Calculations on the reaction Si-CH3 + H2O → Si-OH + CH4 of one molecule with one Si-CH3 bond in organosilicate glass (SiCOH) with CH3/Si = 2/3 (Si$_{27}$C$_{18}$O$_{45}$H$_{54}$ model) (at one 1.84 Å bond picked for a low product, with the attacked Si bonded to 3 O and 1 C, and the leaving C to 3 H and 1 Si at angles of 107°, 112° and 113° to the bond, at the transition state) with r2SCAN+rVV10 (remark: the glass is a bond-switching model) yield a partial-Hessian imaginary frequency (remaining host atoms fixed) of 970 1/cm, a Si···C separation of the attacked centre and the leaving atom of 2.13 Å, a d(Si–O) between the attacked atom and the O from the molecule of 1.89 Å, a distance d(O–H) between the molecule's O and the H being transferred of 1.30 Å and a leaving C–transferred H separation of 1.30 Å.